Computed values

the gas-phase ligand exchange Nb((CH3)3CN)(N(CH3)2)3 + BH3 → NbH((CH3)3CN)(N(CH3)2)2 + BH2N(CH3)2 was studied in ωB97X-D3(BJ), where its ΔS_rxn at 298 K and 1 bar equals 35.0 J/(mol K) and its ΔZPVE from reactants to products equals 9.0 kJ mol⁻¹.
The point defect Ge_Al in L12 scandium trialuminide was studied in r2SCAN meta-GGA (remark: not checked against measurements), where its lowest principal elastic dipole moment (positive sign: defect expands the lattice) equals -1.0 eV, its intermediate principal elastic dipole component (sign convention: positive = expansive) equals -1.0 eV and its maximum eigenvalue of the elastic dipole tensor Pij (positive = expansive) equals 0.4 eV.
The reaction O-H* + SiMe3Cl → O-SiMe3* + HCl (SiMe3Cl = chlorotrimethylsilane) on methylated amorphous SiO2 with 2.8 Si-CH3/nm² and 1.4 OH/nm² (model of SiOCH) (in-plane cell area 1.45 nm²) was studied in r2SCAN+rVV10 (remark: one patch of a glass that a learned potential made; the slab may have a lower form), where its QTAIM charge of the reacting O atom at the transition state equals -1.53 e, its QTAIM charge of the reacting H atom at the transition state equals 0.63 e, its QTAIM charge of the reacting Si atom at the transition state equals 2.91 e and its QTAIM charge of the reacting Cl atom at the transition state equals -0.73 e.
Within r2SCAN with semicore states, an O atom (bonded to 1 In and 2 Zn at 1.94 to 2.03 Å) in amorphous In-Zn oxide (In:Zn = 1:2) (defect-free, quenched sample 1) (remark: such values missed their lab check; a learned potential made the glass) is found to have an oxygen-17 quadrupolar coupling C_Q of 3.71 MHz.
a pair of neutral Ge and Pb atoms in vacuum (zero of energy at infinitely separated atoms, lowest electronic state obtained) was studied in scalar-relativistic Hartree-Fock (remark: not checked against measurements; lacks spin-orbit coupling, which matters here), where its V(r = 1.8 Å) equals 7.191 eV, its V(r = 2 Å) equals 2.486 eV, its V(r = 2.2 Å) equals 0.390 eV and its V(r = 2.4 Å) equals -0.570 eV.
Within ωB97M-V//ωB97X-D3(BJ), the gas-phase dissociation Ta(OH)3⁺ → Ta(OH)2 + OH⁺ (remark: not checked against measurements; a ground state's spin is unsure) is found to have an energy change on dissociation at 0 K of 11.86 eV.
Within r2SCAN-D4//ωB97X-D3(BJ), bond scission in a free Sn(SH)2 molecule to form Sn(SH) and SH (remark: not checked against measurements) is found to have a bond dissociation energy at 0 K of 3.09 eV.
Within r2SCAN+rVV10, Cu6/W(110) (putative global minimum, unreacted with the surface) (remark: this method missed its lab check) is found to have an energy gain per atom on clustering of isolated adatoms (positive if clustering is favourable) of 0.27 eV, an E_(N−1) + E1 − EN (adsorbed clusters and isolated adatom) of 0.42 eV, an energy per atom relative to the bulk metal of -0.06 eV, a mean adsorption energy per atom relative to free atoms (positive = exothermic) of 4.19 eV, a fragmentation energy into adsorbed clusters of 4 and 2 atoms of 0.50 eV and a fragmentation energy into adsorbed clusters of 3 and 3 atoms of 0.62 eV.
Within r2SCAN + T-matrix and Boltzmann transport, the point defect C_Be in wurtzite beryllium oxide (q = +2, defect density 1×10²⁰ cm⁻³, without phonon-carrier scattering, orientational average) (remark: this method missed its lab check on dopants that give free carriers; the defect's scattering is probably a little low) is found to have a κL reduction at room temperature of 50 % and an added lattice thermal resistivity Δ(1/κL) at room temperature of 2.8 m K/kW.
the gas-phase reaction SnMe3(OEt) → SnHMe3 + MeCHO was studied in transition-state theory on ωB97M(2)//PBE0-D3(BJ) (remark: not checked against measurements), where its log10 of the high-pressure-limit rate constant in s⁻¹ at 200 °C equals -10.2, its log10 of the high-pressure-limit rate constant in s⁻¹ at 300 °C equals -6.1 and its log10 of the high-pressure-limit rate constant in s⁻¹ at 400 °C equals -3.2.
Within a mean-field microkinetic model on rev-vdW-DF2 (worse than guessing on published processes), thermal ALD of Rh on Rh(211) from [RhCl(PF3)2]2, then O3 (doses: 10 Pa for 2 s then 100 Pa for 10 s, with 5 s purges) (remark: this model missed its lab check; every site acts as a step edge in the model; saturation is unsure, as dense layers rebuild the surface; no growth of Rh, with solid RhO2 favoured; that may be false, as this functional puts deposition too far uphill) is found to have a net areal density of Rh atoms added per cycle at 100 °C of 0.00 atoms/nm², a net areal density of Rh atoms added per cycle at 200 °C of 0.00 atoms/nm² and a net areal density of Rh atoms added per cycle at 300 °C of 0.00 atoms/nm².
the transition structure for gas-phase silyl-group transfer between MoO2F2 and SiHCl3 to form MoO2(SiCl3)F and HF (on the singlet potential energy surface) was studied in ωB97X-D3(BJ), where its incipient H–F bond distance equals 1.17 angstrom and its Mayer's bond order for the nascent hydrogen-fluorine bond equals 0.42.
Within harmonic transition-state theory on optB88-vdW//rev-vdW-DF2, the reaction TiCp2* → Ti(Cp)* + (Cp)* on Si-terminated C54-TiSi2(111) (remark: the same calculation in rev-vdW-DF2 missed its lab check on barriers; the surface itself rearranges; DFT didn't follow the whole path) is found to have a log10(k_rev/s⁻¹) at 300 °C, per site at unit coverages of -1.5.
A C atom (bonded to 3 H and C) of intact adsorbed BuSH on bare Si(100), with buckled dimers (p(2×2)) (coverage 0.85 per nm²) was studied in HSE06 ΔSCF on r2SCAN+rVV10 geometries (remark: its lab check passed, but had no case like this), where its carbon 1s ionisation energy referred to the adsorbate-free surface's vacuum level after calibration against a single measured line equals 289.78 eV.
Within HSE06 on r2SCAN geometries, an O atom (neighbours Ga at 2.01 Å (which has 4 O), In at 2.14 Å (6 O), In at 2.23 Å (5 O), In at 2.35 Å (6 O); 2.87 Å from the defect) at an O vacancy (charge +1; the missing O was bonded to 1 In, 1 Ga and 1 Zn; nearest metals Ga at 1.8 Å, In at 2.3 Å, Zn at 2.6 Å, Ga at 3.4 Å and Zn at 3.5 Å) in a-InGaZnO (In:Ga:Zn = 2:1:1) (remark: not checked against measurements; a learned potential made the glass; it may ionize in a larger cell; this form is never the stable one in HSE06) is found to have an isotropic ¹⁷O hyperfine constant a_iso of -61.3 MHz, a ¹⁷O hyperfine principal value (smallest in magnitude) of -53.8 MHz, a ¹⁷O hyperfine principal value (intermediate in magnitude) of -54.3 MHz and a ¹⁷O hyperfine principal value (largest in magnitude) of -75.8 MHz.
the gas-phase dissociative electron attachment e⁻ + ZrF4(NH3) → ZrF4⁻ + NH3 was studied in r2SCAN-D4//ωB97X-D3(BJ) (remark: not checked against measurements), where its thermochemical onset at 0 K equals 0.36 eV.
An N atom (bonded to 2 C and Hf, and to 2 Mo of the surface) of intact adsorbed Hf(NMe2)4 on O(2×1)/Mo(110) with threefold-hollow adsorption at θ_O = 0.5 (adsorbate coverage of 0.89 per nm²) was studied in PBEsol ΔSCF on r2SCAN+rVV10 geometries (remark: not checked against measurements; partly dissociated, with a bond stretched by over 18%; at best metastable, as a reacted form is lower), where its BE(N 1s) + Φ(adsorbate-free surface) − BE(N 1s, N bonded to 2 C and Hf in Hf(NMe2)4 gas) equals 0.64 eV.
the coincidence interface of B20 CoSi(001) with TiN(001) (near-coincidence 4:9 cell, rotated through 0°, TiN layer under -2.4% and -2.4% in-plane strain) was studied in DFT (PBEsol) (remark: the same calculation in r2SCAN missed its lab check; an idealized interface; the interface was relaxed in a higher electronic state; its electronic or magnetic state is unsure), where its work of adhesion per unit area equals 1.35 J m-2.
Within r2SCAN meta-GGA, GB diffusion of Ni in the Σ5 (210)[001] symmetric tilt GB of fcc Ag (remark: this method missed its lab check) is found to have a migration energy of the Ni–vacancy pair on Ag sites along [001] of 0.84 eV and a migration energy of the Ni–vacancy pair on Ag sites along [1-20] of 0.93 eV.
The initial uptake of (2,4-dimethylpentadienyl)(ethylcyclopentadienyl)ruthenium after the inhibitor trimethoxy(propyl)silane (100 Pa; a layer with a one-molecule gap in each cell wherever it stays) on clean Ru(0001) vs. SiOCH modelled as methylated a-SiO2 with 2.8 Si-CH3/nm² and 1.4 OH/nm² (at 10 Pa precursor) was studied in transition-state theory on rev-vdW-DF2//r2SCAN+rVV10 (no better than guessing on published processes) (remark: this method missed its lab check on sticking probabilities; first steps on ideal surfaces, not a film's selectivity; one patch of a glass that a learned potential made; the limits are for a further step that takes 1 s or no time; the slab may have a lower form; this approach missed its lab check on selectivity; uptake on SiOCH may be too low), where its lower limit of the common logarithm of the Ru(0001)-to-SiOCH uptake-rate ratio at 150 °C equals 11.8 and its orders of magnitude by which uptake on Ru(0001) is faster than on SiOCH at 150 °C, upper limit equals 13.3.
Within r2SCAN meta-GGA, an O atom (bonded to 2 Ga and 1 Zn; 3.53 Å from the defect) at an O vacancy (charge +2; the missing O was bonded to 2 In and 2 Zn; nearest metals Zn at 2.2 Å, Zn at 2.7 Å, In at 2.9 Å, Ga at 3.1 Å and Ga at 3.1 Å) in a-InGaZnO (In:Ga:Zn = 3:1:1) (remark: such values missed their lab check; a learned potential made the glass) is found to have an oxygen-17 quadrupolar coupling C_Q of 4.87 MHz and an asymmetry parameter η of the electric field gradient tensor of 0.28.
Within r2SCAN+rVV10, β-Si3N4(10-10) (bare starting surface) after loss of 2.3 N/nm² and uptake of 3 Cl per N lost (1.32 nm² slab cell) (remark: a rebuilt layer, which a real surface needn't reach) is found to have a ΔV_vac relative to the unmodified surface, referenced to the bulk-like potential in the slab interior of 0.14 eV.
Within r2SCAN-D4//ωB97X-D3(BJ), the gas-phase ion-pair formation e⁻ + Re(O)Me → ReO⁻ + CH3⁺ + e⁻ (remark: not checked against measurements) is found to have a thermochemical onset at 0 K of 12.00 eV.
The reaction HfCp(NMe2)3 → C11H22HfN3* + H* (by C-H scission; HfCp(NMe2)3 = (cyclopentadienyl)tris(dimethylamido)hafnium) at a full inhibitor layer of butanal (bound by butanal → C4H7O* + ½ H2; 3.8 per nm²), less one molecule per cell, on bare Ru(0001) (1.57 nm² cell, gas at 10 Pa) was studied in transition-state theory on optB88-vdW//r2SCAN+rVV10 (remark: not checked against measurements; assumes that the H is carried off; with estimated vibrations), where its log10(r_net / s⁻¹) per site at 150 °C, competing reactions neglected equals 0.5, its log10(r_net / s⁻¹) per site at 250 °C, competing reactions neglected equals -0.9 and its log10(r_net / s⁻¹) per site at 350 °C, competing reactions neglected equals -1.9.
Within HSE06 hybrid DFT, the monoclinic P21/c phase of HfO2 with 6.25 cat.% Si and an uncompensated O-vacancy site fraction of 1.56% (stress-free, Hf30Si2O63 SQS supercell, one configuration) (remark: not checked against measurements) is found to have a mean static dielectric constant at fixed strain of 17.2, an average high-frequency dielectric constant ε∞ of 4.28, a lowest eigenvalue of the clamped static dielectric tensor of 14.7, a median principal value of the static relative permittivity tensor, constant strain of 17.4 and a greatest principal value of the static relative permittivity tensor at zero strain change of 19.5.
Within ωB97M-V/SMD//B3LYP-D4 with no outer waters, aqueous [TiO(C4H6O6)(H2O)4]²⁺ (distorted octahedral, singlet, ligand bound by 1 carboxyl O, protonated at alcohol O ×2 and carboxyl O ×2; ligand, in any protonation state: L-tartrate) is found to have an ε_HOMO of -10.805 eV, an orbital energy of the possibly diffuse LUMO of -0.037 eV, a solvation free energy (continuum model) of -944.0 kJ mol⁻¹ and a dipole moment (origin at the center of mass) of 10.29 D.
An N atom (in C6H18HfN3; bonded to 2 C and Hf, and to Al of the surface) of the adsorbed product of the step Hf(NMe2)4 → Hf(NMe2)3* + NMe2* on adsorbate-free Al(111) (adsorbate coverage of 0.91 per nm²) was studied in RPBE ΔSCF on r2SCAN+rVV10 geometries (remark: not checked against measurements; the product may have lower forms), where its BE(N 1s) + Φ(adsorbate-free surface) − BE(N 1s, N bonded to 2 C and Hf in Hf(NMe2)4 gas) equals 0.09 eV.
Within ωB97X-D3(BJ), gaseous TaF5(thf)⁺ (doublet, in loosely held pieces, cation of: pentafluoro(tetrahydrofuran)tantalum) is found to have a Hirshfeld charge q(Ta) of 1.06 e, a lowest Hirshfeld partial charge on any F atom of -0.25 e, a most positive Hirshfeld charge on a single F atom of -0.17 e, a Hirshfeld spin density on Ta of 0.00 and a Hirshfeld spin on each F of 0.00.
Within HSE06 on r2SCAN+rVV10 geometries, w-ZnO:Be with Be at 25% of cation sites ((0001) film, biaxial strain ε = -2%, one quasi-random cation arrangement in a Zn36Be12O48 cell) (remark: this method missed its lab check) is found to have a calculated band gap (counting any defect levels) of 3.42 eV.
the polar dissociation of an isolated SiH2(CF3) molecule to SiH(CF3)⁺ and H⁻ by electron impact was studied in B2GP-PLYP-D3(BJ)//ωB97X-D3(BJ) (remark: not checked against measurements), where its thermochemical onset at 0 K equals 11.78 eV.
Within r2SCAN meta-GGA, Mg at the Cu(111)/TaN(0001) coincidence interface with N-terminated WC-type TaN (A = 0.66 nm² per solute, coincidence lattice of 4:3 surface meshes, azimuthal rotation 30°, TaN strained by -0.6% and -0.6%) (remark: not checked against measurements; an idealized interface, with no sites tried inside the TaN; the fracture surfaces are metastable) is found to have a free-surface segregation energy in copper, solute on the Cu fracture surface, referenced to a bulk substitutional site (negative if bound) of -0.60 eV.
Within transition-state theory on r2SCAN-D4//ωB97M-V, the gas-phase reaction Mo(OtBu)4 → Mo(OH)(OtBu)3 + Me2C=CH2 (remark: not checked against measurements; the functionals disagree widely; a ground state's spin is unsure; the program warned about an electronic state; the products need a change of spin) is found to have a log10 of the high-pressure-limit rate constant in s⁻¹ at 200 °C of -5.2, a log10 of the high-pressure-limit rate constant in s⁻¹ at 300 °C of -1.8 and a log10 of the high-pressure-limit rate constant in s⁻¹ at 400 °C of 0.5.